Calculated properties

* rock salt LaSb, biaxially strained by +2% in the (001) plane: PET-OMat-S (machine-learned potential) (remark: without LO-TO splitting) highest phonon wavenumber at q = 0 (without LO–TO splitting) 116 cm^-1
* SrAl2ZrO6 (space group I-42m): SevenNet-l3i5 (machine-learned potential) (remark: without LO-TO splitting) highest phonon wavenumber at q = 0 (without LO–TO splitting) 720 cm^-1